DFT results

Task: estimate the SevenNet-0 (machine-learned potential) result for rhombohedral BaSbO3 in R-3.
Answer: cell volume per atom 15.7 Å^3/atom